Simulation summary

We ran HSE06 on Al3InN3P (space group Pm) and found that its ΔHf is -0.79 eV per atom.

When PdPtEu4 (space group C2/m) is calculated with r2SCAN (remark: without LO-TO splitting), the maximum zone-center phonon frequency (no LO-TO splitting) is 116 cm⁻¹.